Simulation summary

ωB97X-D3(BJ) gives the initial complex of Ta(CH₃)₂F₃ with Al(CH₃)₃ on the gas-phase ligand-exchange pathway to Ta(CH₃)₃F₂ + Al(CH₃)₂F (multiplicity: singlet) an entropy at 298 K and 1 bar relative to the separated reactants of -164.7 J/(mol K) and a total Hirshfeld charge on the first reactant's atoms of 0.26 e. ωB97X-D3(BJ) predicts that the reactant complex of the gas-phase oxidative addition Rh(acac)(cod) + CH3OH → RhH(CH3O)(acac)(cod) (singlet; acac: acetylacetonate, cod: 1,5-cyclooctadiene) has an entropy at 298 K and 1 bar relative to the separated reactants of -146.2 J/(mol K) and a total Hirshfeld charge on the first reactant's atoms of 0.07 e. ωB97X-D3(BJ) predicts that the product complex of the gas-phase ligand exchange ReCl5 + SiH3N(CH3)2 → Re(N(CH3)2)Cl4 + SiH3Cl (spin multiplicity 3) has an entropy at 298 K and 1 bar relative to the separated reactants of -148.5 J/(mol K), a total Hirshfeld charge on the first reactant's atoms of -0.29 e and a net spin population on the first reactant's atoms of 2.02. ωB97X-D3(BJ) predicts that the reactant complex of the gas-phase oxidative addition Rh(EtCp)(CO) + PH3 → RhH(EtCp)(PH2)(CO) (singlet) has an entropy at 298 K and 1 bar relative to the separated reactants of -157.4 J/(mol K) and a total Hirshfeld charge on the first reactant's atoms of -0.11 e. ωB97X-D3(BJ) predicts that the reactant complex of the gas-phase protolysis Zn(C2H5)(NH2) + NH3 → Zn(NH2)2 + C2H6 (singlet) has an entropy at 298 K and 1 bar relative to the separated reactants of -134.6 J/(mol K) and a total Hirshfeld charge on the first reactant's atoms of -0.19 e. ωB97X-D3(BJ) predicts that the pre-reactive complex in the gas-phase insertion reaction of Al(CH₃)₂Cl with GeH₂ to give Al(GeH₂Cl)(CH₃)₂ (multiplicity: singlet) has an entropy at 298 K and 1 bar relative to the separated reactants of -168.6 J/(mol K), a Al-H distance (additional bond between the two reactants) of 1.74 Å, a Al-H Mayer bond order (additional bond between the two reactants) of 0.43, a C-Ge distance (additional bond between the two reactants) of 2.19 Å, a C-Ge Mayer bond order (additional bond between the two reactants) of 0.62 and a total Hirshfeld charge on the first reactant's atoms of 0.02 e.